DFT results

HSE12 run on NiTi₂ [Fd3̄m], vanadium substitutional on Ti (6-fold site), 1 out of 16 finished: mean density of states in a window of roughly ±0.4 eV centred on E_F = 0.371 states/eV per atom
r²SCAN+D4+SOC run on Bi₂InSe₄ [R3̄m] finished: formation energy = -0.39 eV/atom
optB86b-vdW run on ordered AlAs₀.₂₅Sb₀.₇₅ [I4̄2m], neutral As antisite on the Al site (AsAl) (site 2 of 2), 32-atom supercell finished: calculated highest occupied to lowest unoccupied eigenvalue gap = 0.187 eV
LDA run on ordered Cd₀.₂Hg₀.₄Zn₀.₄S [R3m], In substitutional on Cd (InCd), 1 out of 4 finished: substitutional energy = 0.52 eV
PBEsol+DMFT run on paramontroseite VO₂ finished: largest persistent d-electron local moment in the paramagnet = 0.700 Bohr magnetons, largest instantaneous d-shell magnetic moment = 1.584 Bohr magnetons
r2SCAN run on GaPdO₂ [R3̄m], (112̄0) slab, t_film = 4.4 Å finished: mean density of states in a window of roughly ±0.2 eV centred on E_F = 0.359 states/eV per atom
HSE03 run on HoNa₃Cl₆ [P2₁/c], (010) slab, t_film = 3.6 Å finished: EA = 3.83 eV
r2SCAN run on Zr3TiO8 [Cmmm], (010) surface, 10.2 Å film finished: E_surf = 1.11 J m⁻²
HSE06 run on HgPbO3 [R-3], (11-20) surface, 8.7 Å film finished: calculated direct gap E_g,dir = 1.158 eV
HSE06 run on Hg₃SnS₄ [I4̄2m], (100) slab, t_film = 15.0 Å (remark: doubtful: it includes the strain energy of another functional's geometry) finished: E_surf = 0.21 J m⁻²
PBEsol run on Nb4C2SiSn [P-6m2], neutral Si-on-C antisite, 32-atom cell finished: mean density of states in a window of roughly ±0.4 eV centred on E_F = 0.472 states/eV per atom
PBEsol run on InMo₄CrV₆ [Imm2] finished: mean density of states in a window of roughly ±0.4 eV centred on E_F = 0.814 states/eV per atom, Hill-averaged shear modulus G_H = 72.16 GPa, Hill-averaged Young's modulus = 195.0 GPa, Γ-point frequency of the computational cell's topmost phonon branch = 314.4 cm^-1, alloy formation enthalpy from the Immm parent compounds V₆Cr₅In and V₆Mo₅In = 4.842 meV atom⁻¹, Poisson's ratio from the Hill-averaged bulk and shear moduli = 0.351
PBEsol+DMFT run on Ruddlesden–Popper Sr3Ti2O7 [I4/mmm], Ni substituting for Ti, 1 in 4 finished: largest persistent d-electron local moment in the paramagnet = 0.039 Bohr magnetons, largest instantaneous d-shell magnetic moment = 1.184 Bohr magnetons
r²SCAN+SOC run on GeSi₆C [Amm2], Sb substitutional on Ge (SbGe), 1 out of 4 finished: mean density of states in a window of roughly ±0.4 eV centred on E_F = 0.112 states/eV per atom
mBEEF run on Ag₂TeSe₄ [Pbam], P substitutional on Se (PSe) (2-fold site), 1 out of 16 (remark: doubtful: the cells may differ in a second way, such as a distortion that only some of them made, so their differences needn't come from the stated change) finished: mean density of states in a window of roughly ±0.4 eV centred on E_F = 0.384 states/eV per atom
HSE12 run on AgCaSb [Pnma], (010) slab, t_film = 4.6 Å finished: valence band maximum below the vacuum level = 4.22 eV